According to DFT-PBEsol, B substituting for Ge in Ge3P4 [P-43m] (1 in 24) has a substitution energy E_sub of 0.61 eV.
According to hybrid DFT (HSE06), the chromium tantalum carbide CrTaC₂ [P4/mmm] has a mean density of states in a window of roughly ±0.2 eV centred on EF of 0.125 states/eV per atom, an electron spin polarization in an energy window around EF of 2.98 % and a max. atomic spin moment ms of 2.505 μB.
According to DFT (r2SCAN), a Hf dopant on a Zr site in zirconium palladium arsenide ZrPdAs [P31m] (1/9 substitution) has a unit-cell edge length a of 6.728 Å, a c of 3.963 Å, an average nearest-neighbor distance at the 11-coordinate dopant site of 2.940 Å and a ΔV_atom/V_atom of -0.172 %.
At the optB86b-vdW level, a substitutional Cd atom (14-fold site) in wolfram [Pm3̄n] (1/32 substitution) shows a mean density of states in a window of roughly ±0.4 eV centred on EF of 0.479 states/eV per atom.
At the DFT-PBEsol level, MgYRh₂SnSi [C2/m] shows a volume of 17.9 Å^3/atom.
According to PET-OMat-S (machine-learned potential), SnGe₅Se₃Te₂S [Cm] has a K0 of 30 GPa.
According to DFT (r2SCAN), neutral Nb on the Sc site (site 2 of 2) in scandium tantalum niobium carbide Sc₃TaNb₂C₆ [C2/m] (36-atom supercell) has a mean outward relaxation of the nearest neighbours around the defect of -0.051 Å and a largest host-atom relaxation distance of 0.056 Å.
According to SCAN, a neutral native O interstitial in Y₃PO₃ [P1̄] (28-atom supercell, referenced to the pure elements) (remark: doubtful: it includes the strain energy of another functional's geometry) has a defect formation energy of -3.25 eV.
At the hybrid DFT (HSE06) level, neutral In on the Au site (next to 5 Au, 4 In and 1 Sn) in Au-In-Sn compound Au₆In₂Sn [C2/m] (27-atom supercell) shows a mean density of states in a window of roughly ±0.4 eV centred on EF of 0.283 states/eV per atom.
According to hybrid DFT (HSE06), a Zn dopant on a Cu site (site 2 of 2) in rubidium copper titanium telluride Rb₂Cu₂TiTe₄ [C222] (1/8 substitution) has a theoretical largest eigenvalue gap in the neighborhood of the Fermi level of 0.653 eV, a theoretical E_gap (HOMO-LUMO) of 0.363 eV, a total spin magnetic moment of the cell of 1 μB and a max. atomic spin moment ms of 0.565 μB.
At the SCAN+rVV10 level, the (100) surface of La-Ir-Ga compound LaIrGa₃ [I4mm] (8.6-Å-thick slab) (remark: doubtful) shows a mean density of states in a window of roughly ±0.2 eV centred on EF of 0.513 states/eV per atom.
At the OFR2 level, Ce substituting for Ba in BaTiO3 [Amm2] (1 in 6) (remark: doubtful: the moment doesn't fit the electron count, so bands are partly filled on this k-mesh) shows a total spin magnetic moment of the cell of 1.191 μB and a max. atomic spin moment ms of 0.864 μB.
According to DFT (r2SCAN), the (001) surface of Ca4Sn2N [I41/amd] (7.2 Å film) (remark: doubtful) has a mean density of states in a window of roughly ±0.2 eV centred on EF of 0.609 states/eV per atom.
According to DFT (r2SCAN), the (100) surface of Nb8In [I4/mmm] (14.7 Å film) has a work function φ of 3.86 eV.
At the DFT-PBEsol level, the (110) surface of MgRh2Al [P4/mmm] (4.2 Å film) shows a mean density of states in a window of roughly ±0.2 eV centred on EF of 0.693 states/eV per atom.
According to DFT-PBEsol, the lanthanum cobalt platinum germanide La₂CoPt₃Ge₄ [C222] has a unit-cell edge length a of 6.063 Å, a cell length b of 6.082 Å and a c of 10.05 Å.
At the PBEsol+DMFT level, the (112̄0) surface of rubidium chromium selenide RbCrSe₂ [P3̄m1] (5.7-Å-thick slab) shows a largest persistent d-electron local moment in the paramagnet of 3.340 μB and a largest instantaneous d-electron local moment of 3.567 μB.
At the PBEsol+SOC level, the (110) surface of magnesium vanadium oxide MgVO₃ [Cmcm] (9.3-Å-thick slab) (remark: doubtful: it includes the strain energy of another functional's geometry) shows a surface energy γ of 1.21 J/m2.
At the DFT-PBEsol level, the Mg-Nb-Co compound Mg₃NbCo₈ [P3m1] shows a mean density of states in a window of roughly ±0.4 eV centred on EF of 1.170 states/eV per atom, an electron spin polarization in an energy window around EF of -38.67 % and a max. atomic spin moment ms of 1.268 μB.
According to DFT-PBEsol, an In dopant on an Au site in Sr-Au-Ag compound Sr₅Au₂Ag [Fmmm] (1/8 substitution) has a substitution energy E_sub of 1.04 eV.
At the hybrid DFT (HSE06) level, the (010) surface of Hf₂ZrCN₂ [Immm] (11.4-Å-thick slab) shows a mean density of states in a window of roughly ±0.2 eV centred on EF of 0.218 states/eV per atom.
At the hybrid DFT (HSE06) level, technetium(III) bromide [Pmmn] shows a mean density of states in a window of roughly ±0.4 eV centred on EF of 0.421 states/eV per atom.
At the HISS+SOC level, the (112̄0) surface of ordered In₀.₇₅Al₀.₂₅As₀.₅Sb₀.₅ [P3m1] (8.8-Å-thick slab) shows a theoretical Eg of 1.74 eV.
At the hybrid DFT (HSE06) level, the (100) surface of BaLaS2F [P4/nmm] (4.2 Å film) shows a theoretical Eg of 3.12 eV.